We ran r²SCAN on a neutral vacancy on the arsenic sublattice (next to 3 Mg and 6 Ru) in magnesium ruthenium arsenide (MgRuAs) (#189) (54-atom host supercell, chemical potentials taken from the elemental phases) and found that its formation energy is 2.99 eV.
When barium iron nickel phosphide (BaFeNiP2) (#5) is calculated with GGA-PBEsol, the density of states within about 0.4 eV of the Fermi level is 0.670 states/eV per atom and the largest spin moment on one atom is 1.147 μB.
We ran GGA-PBEsol on zinc on the mercury site (site 3 of 5) in cadmium mercury telluride (CdHg5Te6) (#1) (site fraction 1/10) and found that its calculated gap between filled and empty levels is 0.000 eV.
We ran BLYP on VMo4GeSi2 (#140) (remark: doubtful: it includes the strain energy of another functional's geometry) and found that its formation energy is -0.11 eV per atom.
When RbNa2AuO2 (Pnnm) is calculated with HISS+SOC, the calculated band gap is 3.72 eV.
We ran r²SCAN on zirconium on the hafnium site in HfIrRhSn intermetallic (#119) (site fraction 1/8) (remark: doubtful) and found that its density of states within about 0.4 eV of the Fermi level is 0.376 states/eV per atom.
When In substituting for Ga (site 1 of 4) in Ga4Al4NP7 (P1) (1 in 8) is calculated with r²SCAN, the calculated widest gap near the Fermi level is 0.513 eV and the calculated gap between filled and empty levels is 0.513 eV.
When gallium on the boron site in manganese cobalt boride (Mn2Co21B6) (#225) (site fraction 1/6) is calculated with r2SCAN+rVV10, the density of states within about 0.4 eV of the Fermi level is 0.898 states/eV per atom, the spin polarisation near the Fermi level is -56.22 %, the net spin moment of the cell is 38.39 μB and the largest spin moment on one atom is 3.609 μB.
When the (010) facet of Nb3Mo2Ru intermetallic (#65) (6.7 Å thin film) is calculated with HISS, the work function is 4.68 eV.
When a neutral vacancy on the bromine sublattice (next to 1 Ca and 2 Pb) in a sheet of calcium lead bromide (Ca2PbBr6) (supercell size: 27 atoms) is calculated with GGA-PBEsol, the net spin moment of the cell is 1 μB and the largest spin moment on one atom is 0.171 μB.
We ran r²SCAN on platinum on the palladium site (12-fold site) in zirconium palladium arsenide (ZrPd7As2) (#69) (site fraction 1/21) and found that its substitution energy is -0.36 eV.
We ran r²SCAN on Y3Pd8Cu intermetallic (#8) and found that its lattice constant a is 9.246 Å, its lattice constant b is 5.338 Å and its lattice constant c is 9.274 Å.